DFT results

formula & space group & method & calculated E_g (direct) [eV] \\
\hline
ordered Ga0.5Al0.5As0.5Sb0.5 & R3m & HSE06@PBE & 0.817 \\
ordered AlTe0.5Se0.5 & R3m & hybrid DFT (HSE06) & 1.885 \\
ordered WS0.25Se1.75 & Cm & DFT (PBEsol) & 1.174 \\
TaNbO5 & Cmcm & DFT (PBE) & 1.329 \\